DFT results

At the RPBE//r²SCAN+rVV10 level, the reaction O-H* + Ti(OiPr)4 → O-Ti(OiPr)3* + iPrOH (first ligand exchange) on α-Al2O3(0001) after chlorination, bearing 5.1 terminal Cl and 5.1 bridging OH per nm² (1.37 nm² cell) (remark: not checked against measurements) shows a reaction energy from separated reactants to separated products of 3.68 eV, a reaction energy ΔE, separated reactants → separated products, at the most favorable site found of 3.42 eV, a reaction energy excluding product desorption (separated reactants to adsorbed products) of 3.76 eV and a ΔE_des of the gaseous product of -0.08 eV.
At the rev-vdW-DF2//r²SCAN+rVV10 level, the ligand transfer F* + SiCl(CH3)3 → Cl* + SiF(CH3)3, which hands Cl to a top Mg atom (originally bonded to 5 F) on MgF2(110) (1.58 nm² cell) (remark: not checked against measurements; the ligand ends on another atom) shows a reaction energy from the separated reactants to the separated products of 0.06 eV and an energy change on desorption of the gaseous product of 0.51 eV.
At the r²SCAN+rVV10 level, the etch step (*N)2(*NH)Si(SH) + HCl(g) → (*N)2(*NH)SiCl + H2S(g) (HCl replacing SH) on NH2/NH-terminated β-Si3N4(0001) (6.0 NH2/nm², 6.0 NH/nm²) (1.50 nm² cell) (remark: not checked against measurements) shows a reaction energy from separated reactants to separated products of -0.36 eV, a final-state energy relative to the separated reactants (products still adsorbed) of -0.65 eV and an E_des of the gaseous product of 0.29 eV.
According to rev-vdW-DF2, the elementary step CH4* → CH3* + H* on D0₂₃-type ZrAl3(110) with Al termination (remark: not checked against measurements) has a reaction energy relative to isolated adsorbed species, without coadsorbate interactions of 0.12 eV.
According to r²SCAN+rVV10//rev-vdW-DF2, the reaction RhF5* → RhF4* + F* on Si-terminated MnP-type RhSi(011) (axes b < a < c) precovered with 7.6 F per nm² (1.58 nm² cell) (remark: this method puts whole depositions too far uphill; the surface itself rearranges; the layer rearranges into a higher form than its reference, and a lower one may exist; an adsorbed state may be short-lived; the search may have missed a lower arrangement of the layer) has a reaction energy relative to isolated adsorbed species, without coadsorbate interactions of -3.59 eV.
At the optB88-vdW//rev-vdW-DF2 level, IrO(CH2CHCHCH2)* → IrO* + CH2CHCHCH2* on Ir(100) (remark: this method puts whole depositions too far uphill) shows a reaction energy relative to isolated adsorbed species, without coadsorbate interactions of -1.11 eV.
According to optB88-vdW//rev-vdW-DF2, the reaction Ru(acac)2(CO)2* → Ru(acac)2(CO)* + CO* on Ru(10-15) (acac: acetylacetonate) (remark: this method puts whole depositions too far uphill) has a reaction energy relative to isolated adsorbed species, without coadsorbate interactions of -2.16 eV.
According to RPBE//rev-vdW-DF2, the reaction of surface-bound HfF4 with one hydrogen adatom to yield HfF3 and HF, both adsorbed, on the Si-terminated (210) face of HfSi (b axis shortest, a axis longest) (remark: this method puts whole depositions too far uphill) has a reaction energy relative to isolated adsorbed species, without coadsorbate interactions of 1.46 eV.
At the RPBE//rev-vdW-DF2 level, MoOCl(ads) → MoCl(ads) + O(ads) on tetragonal MoSi2(110) (Mo/Si termination) (remark: this method puts whole depositions too far uphill) shows a reaction energy relative to isolated adsorbed species, without coadsorbate interactions of 0.60 eV.
At the rev-vdW-DF2 level, the reaction Mo(NH3)(CO)5* → Mo(NH2)(CO)5* + H* on Mo/N-terminated β-Mo2N(001) (remark: this method puts whole depositions too far uphill) shows a reaction energy relative to isolated adsorbed species, without coadsorbate interactions of 0.20 eV.
At the r²SCAN+rVV10//rev-vdW-DF2 level, I abstraction from adsorbed SiI3N(C(CH3)(NCH(CH3)2))(CH(CH3)2) to give adsorbed SiI2N(C(CH3)(NCH(CH3)2))(CH(CH3)2) and adsorbed I on the Ni/Si-terminated NiSi(010) surface (axes b < a < c) (remark: not checked against measurements; the surface itself rearranges; a lower, chelated state may have been missed) shows a reaction energy relative to isolated adsorbed species, without coadsorbate interactions of -2.67 eV.
At the rev-vdW-DF2 level, the reaction Rh(CH3C(O)CHC(CH2)O)(cod)* → Rh(cod)* + CH3C(O)CHC(CH2)O* on Rh(100) (cod: 1,5-cyclooctadiene) (remark: this method puts whole depositions too far uphill; a bond is so stretched that an adsorbate may be little more than its pieces) shows a reaction energy relative to isolated adsorbed species, without coadsorbate interactions of -0.42 eV.
At the optB88-vdW//rev-vdW-DF2 level, the reaction Si2H6* → 2 SiH3* on Si-terminated tetragonal WSi2(112) precovered with 4.8 CH3 per nm² (1.24 nm² cell) (remark: not checked against measurements) shows a reaction energy relative to isolated adsorbed species, without coadsorbate interactions of 0.11 eV.
According to rev-vdW-DF2 on r²SCAN+rVV10 geometries, the reaction Hf-O + HBr → Hf-Br + H-O of one molecule with one Hf-O bond in amorphous Hf2Si2O5N2 (at one 2.02 Å bond picked for a low transition state, with the attacked Hf bonded to 3 O and 2 N, and the leaving O to 1 Si and 1 Hf at an angle of 104° to the bond) (remark: the same calculation in r2SCAN+rVV10 missed its lab check on reaction energies; a learned potential made the glass; the search is unsure in glasses with a metal; the attacked bond doesn't fully break) has a net reaction energy E_rxn (reference: molecule in vacuum and empty glass matrix, negative values favorable) of 0.29 eV.
According to r²SCAN+rVV10//rev-vdW-DF2, the reaction CH3CH2I* → CH3CHI* + H* on Mo(110) precovered with 1.7 PhEt per nm² (1.75 nm² cell, PhEt: ethylbenzene) (remark: not checked against measurements; an adsorbed state may be short-lived; the search may have missed a lower arrangement of the layer) has a reaction energy relative to isolated adsorbed species, without coadsorbate interactions of 1.78 eV.
According to optB88-vdW//rev-vdW-DF2, CHCHCCCH* → C2H2* + CHCC* on Co/Si-terminated CoSi2(110) (remark: not checked against measurements; the surface itself rearranges) has a reaction energy relative to isolated adsorbed species, without coadsorbate interactions of 0.31 eV.
At the RPBE//rev-vdW-DF2 level, the cleavage of CH2OH* into CHOH* and H* on the Al/Cu-terminated (101) surface of θ-phase CuAl2 (remark: not checked against measurements) shows a reaction energy relative to isolated adsorbed species, without coadsorbate interactions of 0.61 eV.
According to r²SCAN+rVV10//rev-vdW-DF2, cleavage of hydrogen from surface-bound AlH(CH2CHCH2), with Al(CH2CHCH2) and H both staying adsorbed, on NiAl(100) terminated by aluminum (remark: this method puts whole depositions too far uphill) has a reaction energy relative to isolated adsorbed species, without coadsorbate interactions of -0.19 eV.
According to RPBE//r²SCAN+rVV10, the etch step *TiBr3 + *Br → TiBr4(g) (the Ti is an adatom, and takes Br from the terrace) on Ti(0001) with its terrace covered by 3.4 Br per nm² (1.19 nm² cell) (remark: not checked against measurements; its electronic state is in doubt; r2SCAN+rVV10's magnetism here may be an artefact; the initial surface has a lower form) has a net reaction energy after product desorption of 3.60 eV and a ΔE to the adsorbed final state, prior to desorption of 0.12 eV.
According to r²SCAN+rVV10//rev-vdW-DF2, the reaction O2* → 2 O* on Si/Ti-terminated C54-TiSi2(131) (axes a < b < c) (remark: not checked against measurements) has a reaction energy relative to isolated adsorbed species, without coadsorbate interactions of -5.82 eV.
According to RPBE//rev-vdW-DF2, cleavage of hydrogen from surface-bound CH2NH, with CH2N and H both staying adsorbed, on Ni2Al3(10-11) terminated by aluminum (remark: not checked against measurements) has a reaction energy relative to isolated adsorbed species, without coadsorbate interactions of 0.08 eV.
At the r²SCAN+rVV10 level, the reaction Si2H6(g) → SiH3* + SiH3* (dissociative adsorption; SiH3 goes to the Ga adatom and SiH3 to the N rest atom) at an adatom and the nearest rest atom (bare Ga and bare N) on clean GaN(000-1) surface with gallium adatoms in a (2×2) arrangement (1.05 nm² cell) (remark: not checked against measurements) shows a reaction energy relative to the separated reactants, product at the best site found of -3.60 eV.
At the HSE06-D3(BJ)//r²SCAN+rVV10 level, the etch step (*C)2(*CH)CH → the surface without it + CH2(g) (CH2 leaving, with its neighbour's H) on diamond(100)-(2×1), with one H on each dimer atom (1.01 nm² cell) (remark: not checked against measurements) shows a reaction energy with products at infinite separation, best site found of 11.17 eV.
At the RPBE//r²SCAN+rVV10 level, the reaction NH3(g) → NH2* + H* (dissociative adsorption; NH2 goes to the Ga atom and H to the N atom) at two bonded surface atoms (bare Ga and bare N) on clean GaN(10-10), with one Si atom in the nearest like top site that isn't bonded to the site (1.32 nm² cell) (remark: not checked against measurements) shows a reaction energy ΔE, separated reactants → product of -1.50 eV.
According to RPBE//rev-vdW-DF2, the reaction AlCl* → Al* + Cl* on Al/Cu-terminated η2-CuAl(001) (axes b < c < a) (remark: this method puts whole depositions too far uphill) has a reaction energy relative to isolated adsorbed species, without coadsorbate interactions of -0.20 eV.
According to r²SCAN+rVV10, the reaction Ge-Ge + H2S → Ge-SH + H-Ge of one molecule with one Ge-Ge bond in amorphous phase of GeSe (at one 2.59 Å bond picked for a low transition state, with the attacked Ge bonded to 3 Se and 1 Ge, and the leaving Ge to 2 Se and 2 Ge at angles of 95°, 100° and 168° to the bond) (remark: this method missed its lab check on reaction energies; a learned potential made the glass; other bonds change too) has a net reaction energy E_rxn (reference: molecule in vacuum and empty glass matrix, negative values favorable) of 0.56 eV.
According to RPBE//r²SCAN+rVV10, the etch step (*Ge)SiH3 + *Ge-H → *Ge + *Ge + SiH4(g) (SiH4 leaving, with a neighbour's H; once the site has reacted with 2 H2) on Si0.5Ge0.5(100)-(2×1):H (one H per dimer atom) (at the Si that starts bonded to H at 1.48, H at 1.48, H at 1.49 and Ge at 2.39 Å, whose 2.39 Å bond breaks, 1.22 nm² cell) (remark: r2SCAN+rVV10 missed its lab check on desorption; may include the relief of strain in an etched pit; one random arrangement of the alloy) has a ΔE_r (final state: separated products) of 0.05 eV and an E_des of the gaseous product of -0.18 eV.
According to r²SCAN on r²SCAN+rVV10 geometries, the reaction Si-Si + HCl → Si-Cl + H-Si of one molecule with one Si-Si bond in SiN:H (Si-rich, amorphous, H content 13 at.%, model Si52N56H16) (mean over 3 typical bonds) (remark: the same calculation in r2SCAN+rVV10 missed its lab check on reaction energies; the glass is a bond-switching model; many such bonds gave no path; at some sites the attacked bond doesn't fully break) has a net reaction energy E_rxn (reference: molecule in vacuum and empty glass matrix, negative values favorable) of 1.16 eV.
According to rev-vdW-DF2, the reaction Si2H6* → 2 SiH3* on Ru/Si-terminated CsCl-type RuSi(110) precovered with 6.2 CO per nm² (0.97 nm² cell) (remark: not checked against measurements; an adsorbate has partly split; an adsorbed state may be short-lived; it may split as it lands) has a reaction energy relative to isolated adsorbed species, without coadsorbate interactions of -1.47 eV.
At the RPBE//r²SCAN+rVV10 level, the etch step SOCl2(g) → Cl (on 1 Cu) + SOCl (on 3 Cu), with the surface's Cu-Cu and Cu-Cu formed, and Cu-Cu, Cu-Cu, Cu-Cu and Cu-Cu parted (SOCl2 breaking its S-Cl bond) on bare (111)-oriented Cu2O substrate (1.24 nm² cell) (remark: not checked against measurements; the surface is metastable, as it has a lower form) shows a ΔE (separated reactants → product) of -0.81 eV.
According to rev-vdW-DF2, the reaction HfCp2Cl2* → Hf(cyclo[CCHCHCHCH])CpCl2* + H* on Hf/N-terminated HfN(100) (remark: this method puts whole depositions too far uphill) has a reaction energy relative to isolated adsorbed species, without coadsorbate interactions of -1.71 eV.
According to HSE06-D3(BJ)//r²SCAN+rVV10, the etch step (*O)3Si(OH) + HF(g) + NH3(g) → (*O)3SiF + H2O(g) + NH3(g) (HF replacing OH, with NH3 as the proton's relay) on amorphous SiO2 surface with 1.4 free OH/nm² (at the Si that starts bonded to O at 1.62, O at 1.64, O at 1.64 and O at 1.66 Å, whose 1.62 Å bond breaks, 1.45 nm² cell) (remark: not checked against measurements; one patch of a glass that a learned potential made; one site of one small amorphous model; other bonds change too; the surface is metastable, as it has a lower form) has a reaction energy from separated reactants to separated products of -0.38 eV.